| formula | space group | method | result |
|---|---|---|---|
| monoclinic zinc molybdenum technetium nitride (Zn2MoTc2N6) | No. 8 | r²SCAN | volumetric mass density 7.46 g/cm³; E_compound − E_competing phases 42 meV atom⁻¹; cohesion energy 4.76 eV per atom |
| monoclinic vanadium tin arsenide (VSnAs2) | No. 4 | r2SCAN+rVV10 | volumetric mass density 6.43 g/cm³; E_compound − E_competing phases 67 meV atom⁻¹; cohesion energy 3.95 eV per atom; DOS at the Fermi level 0.32 per eV per atom |
| tetragonal TaPt2 intermetallic | No. 139 | r²SCAN | volumetric mass density 19.57 g/cm³; cohesion energy 7.25 eV per atom; DOS at the Fermi level 0.379 per eV per atom |
| CaY2HfSe6 | R3 | r²SCAN | volumetric mass density 5.20 g/cm³; E_compound − E_competing phases 64 meV atom⁻¹; cohesion energy 5.15 eV per atom |